CdHgAsI(11-20) surface (space group R3m), d_slab = 6.7 Å by vdW-DF-cx (remark: doubtful: it includes the strain energy of another functional's geometry) → γ_surf 0.30 J m-2
β-diantimony tetroxide(0 0 1) surface, d_slab = 9.1 Å by PBE+D3(BJ) (remark: doubtful: it includes the strain energy of another functional's geometry) → γ_surf 1.41 J m-2